clean (100) face of germanium with p(2×2)-ordered buckled dimers, band of the skeletal bend at Ge bonded to three Ge and N (mixed with the motion of the slab's own bonds; skeletal bend at N bonded to two C and Ge; one mode per cell) at the reacting site after the step Hf(NMe2)4 → Hf(NMe2)3* + NMe2*, 1.3 nm² surface cell by rev-vdW-DF2 (remark: not checked against measurements; the product may have lower forms) → infrared band strength per cell for out-of-plane polarisation 0.0 km/mol
amorphous Ti30W45N25, melt-quenched by DFT-PBEsol (remark: its elements have begun to separate, so it may depend on the cell's size; a learned potential made the glass) → ρ 12.5 g/cm3
a 2-atom Re cluster on Pt(111), unreacted with the surface by RPBE (remark: the same calculation in r2SCAN+rVV10 missed its lab check) → relative energy of the upright or heaped isomer with respect to the flat-lying isomer 1.91 eV
InAlP<sub>2</sub> (P-4m2), S at the P position (S<sub>P</sub>) by DD-RSH-CAM → minimum S–Al interatomic distance in charge state -1 2.24 Å, displacement of S from the lattice site in charge state -1 0.69 Å
TiAl3 (I4/mmm), cleavage on the (101) plane, D022 structure, with a stepped cut in a cell of 5.06 × 7.40 Å at 73° by DFT-r2SCAN (remark: not checked against measurements; r2SCAN probably overstates the clean faces' magnetism) → relaxed work of separation W<sub>sep</sub> for the lowest-energy structure found with r2SCAN (both surfaces combined) 3.76 J m-2
antipolar orthorhombic (Pbca) ZrO<sub>2</sub> co-doped with 6.25 cat.% Ba and 6.25 cat.% Mo, cell and ions relaxed to zero stress, single Zr<sub>28</sub>Ba<sub>2</sub>Mo<sub>2</sub>O<sub>64</sub> SQS cell by HSE06 on r2SCAN+rVV10 geometries (remark: not checked against measurements; the monoclinic phase is strongly distorted) → energy difference from the monoclinic phase, E − E<sub>monoclinic</sub> 57.3 meV per formula unit
a shorted capacitor of polar (Pca21) Hf0.5Zr0.5O2 (111) between Pt(111) electrodes, 6 cation planes thick, ordered alloy, fcc Pt strained to fit the film, abrupt single-domain model, polarization counted from cubic fluorite, with 1/2 O removed and 1/2 N added for each outermost cation at its top interface by PBEsol with a finer k-mesh on r2SCAN+rVV10 geometries (remark: not checked against measurements; an electrode reconstructed; an energy is sensitive to the k-mesh) → energy asymmetry between the polar states, E(P<sub>up</sub>) − E(P<sub>down</sub>) 0.27 J m-2
amorphous In-Ga-Zn oxide (In:Ga:Zn = 1:1:4), Ga atom (neighbours O at 1.86, 1.87 and 1.89 Å; nearest metal Zn at 2.90 Å; 1.8 Å from the defect) with the most spin in its sphere at an O vacancy holding one H (charge 0; as H on metal; the missing O was bonded to 1 Ga and 2 Zn; nearest metals Zn at 1.7 Å, Ga at 1.8 Å, Zn at 2.1 Å, Zn at 3.1 Å and Zn at 3.2 Å) by LAK on r2SCAN geometries (remark: not checked against measurements; a learned potential made the glass; it may ionize in a larger cell; the isotropic part lacks core polarization; this form is never the stable one in HSE06) → Fermi contact term of the ⁶⁹Ga nucleus 2938 MHz, smallest-magnitude ⁶⁹Ga A-tensor principal value 2859 MHz, intermediate-magnitude ⁶⁹Ga A-tensor principal component 2861 MHz, principal ⁶⁹Ga HFCC (largest in magnitude) 3095 MHz
hcp Co (P63/mmc), Pt migration by the vacancy mechanism, path: the lowest for long-range travel, on Co's site, paired with a vacancy of Co by RPBE (remark: a rival form or path lies close; this method missed its lab check) → activation energy for migration under hydrostatic strain, volume change -1.5% 1.077 eV, activation energy for migration under hydrostatic strain, volume change +1.5% 1.044 eV, migration energy at -2% biaxial strain in the (001) plane 1.154 eV, migration energy at +2% biaxial strain in the (001) plane 0.872 eV, E<sub>m</sub> under [100] uniaxial stress at -1% strain (most favourable orientation) 1.061 eV, E<sub>m</sub> under [100] uniaxial stress at +1% strain (most favourable orientation) 1.027 eV
polar orthorhombic (Pca21) ZrO<sub>2</sub> with La on 12.5% of the cation sites and W on 6.25% of the cation sites, no applied stress, one quasirandom Zr<sub>26</sub>La<sub>4</sub>W<sub>2</sub>O<sub>64</sub> supercell, single-domain homogeneous reversal, Pbcm-mediated, O crossing from one side of the cation planes to the other by DFT-r2SCAN (remark: not checked against measurements) → activation barrier for ferroelectric switching 153.7 meV per formula unit, end-point energy difference of the switching path (final minus initial) at fixed dopant arrangement -5.3 meV per formula unit, switched charge density along c divided by two (P<sub>s</sub>) 75.7 μC/cm2
Ni(111) with its terrace covered by 1.2 Br per nm², etch step *Ni + *Br → NiBr(g) (the Ni is an adatom, and takes Br from the terrace), 0.83 nm² supercell by r2SCAN+rVV10 → Ni-Br separation at the saddle point (bond formed in the reaction) 2.79 Å, Ni–Br separation at the saddle point (shortest of 3 bonds broken in the reaction) 2.52 Å, length of the longest of 3 scissile Ni-Br bonds in the transition-state geometry 2.56 Å, lower bound on the imaginary-mode wavenumber of the transition state 71 cm^-1
hydroxylated monoclinic HfO<sub>2</sub>(-111) surface bearing 2.3 terminal OH and 2.3 bridging OH per nm², reaction O-H* + PCl3 → O-PCl2* + HCl (first ligand exchange), cell area 1.31 nm² by rev-vdW-DF2//r2SCAN+rVV10 (remark: not checked against measurements) → ΔE<sub>ads</sub> of the pre-reaction complex (negative when bound) -0.81 eV, ΔE<sub>rxn</sub> (separated reactants → separated products) -1.18 eV
gas-phase dissociative electron attachment e⁻ + La(NH2)(OiPr)2 → La(OiPr)2⁻ + NH2 by r2SCAN-D4//ωB97X-D3(BJ) (remark: not checked against measurements) → thermochemical threshold E<sub>th</sub>(0 K) 3.12 eV
clean AlN(10-10), surface Al atom (bonded to 3 N, and to Cl of the adsorbate; level with the adsorbate-free surface's top heavy atom; Al-N 1.79 to 1.90 Å, Al-adsorbate Cl 2.26 Å; one of 2 alike) beside the adsorbed product of the step TiCl4 → TiCl3* + Cl*, coverage = 1.08/nm2 by HSE06 ΔSCF on r2SCAN+rVV10 geometries (remark: its lab check passed, but had no case like this; the product may have lower forms) → E<sub>B</sub>(Al 2p3/2) − E<sub>B</sub>(substrate Al 2p3/2) 0.39 eV
single V adatom on the clean (0001) surface of α-quartz SiO<sub>2</sub>, reconstructed into siloxane bridges by rev-vdW-DF2 (remark: the same calculation in r2SCAN+rVV10 missed its lab check on metal adatoms) → E<sub>ad</sub>, free-atom reference (negative for exothermic adsorption) -0.413 eV
layered hexagonal (held flat) AlN with Y on 16.7% of the cation sites, with the dopants confined to every second basal plane, stress-free, Al40Y8N48 cell by r2SCAN+rVV10 (remark: not checked against measurements) → relative energy (wurtzite phase = 0) 263.2 meV per formula unit